DFT results

[r²SCAN+U] monoclinic Na₂Co₃Al₂O₉ in C2/m, No. 12: density = 3.93 g/cm³, energy above competing phases = 75 meV/atom
[r²SCAN+rVV10] monoclinic La₂CI₂ in P2/m, No. 10: density = 5.34 g/cm³, cohesive energy = 4.97 eV/atom
[DFT (r2SCAN)] orthorhombic HfTi₂N₃Cl₃ in Pmmn, No. 59: calculated least direct gap = 1.21 eV
[hybrid DFT (HSE06)] cubic Tl₃TaS₄ in P4̄3m, No. 215: calculated least direct gap = 2.27 eV; vs experimental value: Tl3TaS4 (I-43m): band gap = 2.6 eV
[r²SCAN+rVV10] monoclinic BaGeBr₄ in P2₁, No. 4: formation energy = -1.54 eV per atom
[DFT-PBE] rhombohedral Pb₂GaTaO₆ in R3, No. 146: magnetic moment = 0.00 μB per atom
[PBEsol, at 300 K with vibrations] Ti2Ni5Pt in Cmcm: volume at 300 K with vibrations by PBEsol = 12.05 Å³ per atom
[hybrid DFT (HSE06)] rhombohedral Mg₂ScTaO₆ in R3, No. 146: calculated least direct gap = 6.30 eV, density = 5.62 g/cm³, energy above competing phases = 14 meV/atom
[r²SCAN+rVV10] trigonal Li₂CdZnP₂ in P3m1, No. 156: formation energy = -0.53 eV per atom
[DFT (r2SCAN)] tetragonal KFe(CN₂)₂ in I4̄2d, No. 122: magnetic moment = 0.00 μB per atom
[DFT (r2SCAN)] hexagonal LiBaVO₄ in P6₃, No. 173: formation energy = -2.88 eV per atom
[DFT (r2SCAN)] orthorhombic Ba₃BiMn₃N₃ in Fmmm, No. 69: volume = 21.2 Å³ per atom
[LAK] hexagonal Na₂LiP in P6₃/mmc, No. 194: volume = 19.5 Å³ per atom
[r²SCAN+rVV10] monoclinic TlFe₅Te₈ in P2, No. 3 (remark: the magnetic order is undecided): magnetic moment = 0.35 μB per atom
[DFT (r2SCAN)] Ti2Fe4GaAs in P4/mmm: formation energy = -0.25 eV per atom
[r²SCAN+rVV10] rhombohedral TlBiS₂ in R3̄m, No. 166: formation energy = -0.50 eV per atom